Computed values

Compound & Symmetry & Case & Method & HSE06 absorption coefficient at 225 nm [per μm] & Electronic dielectric constant ε$_∞$ (HSE06, IPA) \\
\hline
orthorhombic CuS$_4$TlY$_2$ & Cmcm, orthorhombic & wavelength: 225 & HSE06 with independent particles & 90.80 & 6.28 \\